We ran PBEsol+D3(BJ) on ZnMg₂CdSe₄ (space group P4̄2m) and found that its electron effective mass is 0.13 m_e.